Computed values

Sc₃ZnAl₃Si₂ in P-62m, hexagonal
functional: r²SCAN
volume: 17.1 Å³/atom

Y₃Au₂Al₇ in R-3m, rhombohedral
functional: r²SCAN
nearest neighbours (Au–Al): 2.65 Å
nearest neighbours (Al–Al): 2.71 Å
nearest neighbours (Y–Al): 3.18 Å
nearest neighbours (Y–Au): 3.20 Å

CuPt-ordered Ga₀.₅Al₀.₅As
functional: r²SCAN
bulk modulus: 74 GPa

BaIn₃Ge in I4mm, tetragonal
functional: r²SCAN
nearest neighbours (In–Ge): 2.70 Å
nearest neighbours (Ba–In): 3.70 Å

FeSnSbO6 in P42nm
functional: r²SCAN+U
electrons per atom (filled shells, Sb 5s): 0.7
band centre from the valence band top (filled shells, Sb 5s): -8.31 eV
electrons per atom (filled shells, Sb 5p): 1.0
band centre from the valence band top (filled shells, Sb 5p): -4.81 eV
electrons per atom (filled shells, O 2p): 5.1
band centre from the valence band top (filled shells, O 2p): -2.67 eV

Co₂OF₃ in Imma, orthorhombic
functional: r²SCAN+U
bulk modulus: 129 GPa

Zr₃TiNb₃N₈ in R-3m, rhombohedral
functional: r²SCAN
mean Bader basin volume (Zr): 10.9 Å³
mean Bader basin volume (Ti): 7.5 Å³
mean Bader basin volume (Nb): 11.1 Å³
mean Bader basin volume (N): 12.5 Å³

AgScV₂O₇ in C2, monoclinic
functional: r²SCAN
electron density of states mass: 5.1 m_e
effective density of conduction states at 300 K: 2.9e+20 per cm³
distance to the next conduction band: 0.05 eV
hole mass: 3.1 m_e
hole density of states mass: 3.1 m_e
effective density of valence states at 300 K: 1.3e+20 per cm³